Calculated properties

Compound	Space group	Case	Method	Remark	ω$_{max}$(Γ) [cm-1]
YAl$_{3}$O$_{6}$	R3, No. 146	uniaxial ε_[0001] = -3.6%, ε$_{⊥}$ = 0	MACE-MPA-0 (machine-learned potential)	without LO-TO splitting	774